{"formula": "Pb2TiSnO6", "sg": "I4mm", "case": "-0.8% (001) biaxial strain", "xc": "LDA", "electron effective mass [electron masses]": 0.31}
{"formula": "Al2AsSb", "sg": "R3m", "xc": "PBE+D3(BJ)", "elastic constant C13 [GPa]": 31.06, "elastic constant C33 [GPa]": 122.9, "elastic constant C44 [GPa]": 30.78}
{"formula": "FeCl2", "sg": "C2/m", "case": "+0.5% [010] uniaxial strain", "xc": "PBEsol", "remark": "not the ground state; doubtful", "density of states within about 0.4 eV of the Fermi level [states/eV per atom]": 0.958}
{"formula": "Ga3AlAs4", "sg": "Pmm2", "case": "under biaxial strain of +2% in the (100) plane, other dimensions fixed", "xc": "PBEsol", "hole mass (harmonic mean over directions) [m_e]": 0.072, "energy relative to the unstrained cell [meV/atom]": 8.943, "mean in-plane stress, positive in tension [GPa]": 3.146}
{"formula": "InAlPAs", "sg": "P-4m2", "xc": "PBE", "calculated smallest direct gap [eV]": 0.854}
{"formula": "Mg3Zr2O7", "sg": "Cmc21", "xc": "MACE-MPA-0 (machine-learned potential)", "lowest optical phonon at the zone centre (negative if imaginary) [cm⁻¹]": -94.11}
{"formula": "hexagonal GaP", "case": "-1% (10-10) biaxial strain", "xc": "GFN1-xTB (tight binding)", "energy relative to the unstrained cell [meV/atom]": 2.033, "mean in-plane stress, positive in tension [GPa]": -1.475}
{"formula": "Ru4GeSi", "sg": "P-6m2", "case": "P = 6 GPa", "xc": "PBEsol", "density of states within about 0.2 eV of the Fermi level [states/eV per atom]": 1.397}